tetragonal Co2YSi2 (space group I4/mmm), Fe_Co defect, 25% Fe by DFT (r2SCAN) => a-axis lattice constant 3.880 Å, cell length c 9.635 Å, average of the 4 shortest interatomic distances from the doping site 2.238 Å, relative variation of the volume per atom 0.482 %
Ta5Rh (space group P4/mmm), (110) surface, 4.6 Å film by DFT (r2SCAN) => work function 4.5 eV
Ti3FeRh2 (space group P4/mmm), (110) surface, 6.2 Å film by HISS => calculated band gap 0.0 eV
monoclinic Al3Y2Si2 (space group C2/m), Hf_Y defect, 1 in 8 by DFT (r2SCAN) => a-axis lattice constant 10.07 Å, b lattice parameter 4.012 Å, cell length c 6.577 Å, average of the 11 shortest interatomic distances from the doping site 2.983 Å, relative variation of the volume per atom -2.023 %
tetragonal ScY3La12 (space group P4/mmm), Y_La⁰ defect (site 5 of 5), 32-atom cell by DFT (r2SCAN) => density of states within about 0.4 eV of the Fermi energy 1.442 states/eV per atom
tetragonal In3PtSc4 (space group P4/mmm), In_Pt⁰ defect, 32-atom cell by DFT (r2SCAN) => mean outward relaxation of the nearest neighbours around the defect 0.121 Å, largest displacement of a host atom 0.126 Å
MgTiCu4In2 (space group P4/mmm), Pt substituting for Cu, 1 in 16 by DFT (r2SCAN) => density of states within about 0.4 eV of the Fermi energy 0.338 states/eV per atom
IrRhCo2 (space group I-4m2), (100) surface, 3.6 Å film by vdW-DF-cx => density of states within about 0.2 eV of the Fermi energy 1.741 states/eV per atom, near-EF spin polarization -31.28 %, maximum atom-resolved spin moment 1.915 Bohr magnetons